MgPdTeO6 [P312]; HSE06 hybrid DFT; calculated smallest direct band-gap energy Eg,dir: 3.65 eV; ρ_calc: 5.85 g/cc; energy relative to competing phases: 20 meV atom⁻¹